Compound  Method  Remark  log10(k∞/s⁻¹) at 200 °C  log10(k∞/s⁻¹) at 300 °C  log10(k∞/s⁻¹) at 400 °C
gas-phase reaction BiH2(CF3) → BiH + CHF3  transition-state theory on ωB97M(2)//PBE0-D3(BJ)  not checked against measurements; the products need a change of spin  -5.0  -1.8  0.5
gas-phase reaction GaCl2(O2CH) → GaHCl2 + CO2  transition-state theory on CCSD(T)//PBE0-D3(BJ)  not checked against measurements  -5.2  -1.9  0.4
gas-phase reaction NbHCl4 → NbCl3 + HCl  transition-state theory on ωB97M(2)//ωB97M-V  not checked against measurements; the products need a change of spin  -5.4  -2.0  0.4
the gas-phase reaction PH2Me → PH + CH4  transition-state theory on r2SCAN-D4//PBE0-D3(BJ)  not checked against measurements; the program warned about an electronic state; the products need a change of spin  -14.7  -9.6  -6.1
gas-phase reaction BCl2(NEtMe) → BHCl2 + MeN=CHMe  transition-state theory on ωB97M(2)//PBE0-D3(BJ)  not checked against measurements  -14.6  -9.8  -6.3
gas-phase reaction Sn(NEt2)2 → SnH(NEt2) + EtN=CHMe  transition-state theory on r2SCAN-D4//PBE0-D3(BJ)  not checked against measurements  1.0  3.2  4.7
gas-phase reaction AlCl2(OMe) → AlHCl2 + HCHO  transition-state theory on ωB97M(2)//PBE0-D3(BJ)  not checked against measurements; the saddle lies below the separated products  -7.5  -3.9  -1.3
gas-phase reaction Bi(OiPr)3 → Bi(OH)(OiPr)2 + propene  transition-state theory on ωB97M(2)//PBE0-D3(BJ)  not checked against measurements  -13.1  -8.3  -4.9